DFT results

r2SCAN meta-GGA run on Rb₃Ag₂Cu₂O₈ (P-1, #2) finished: share of O p in the states at the Fermi level = 75 %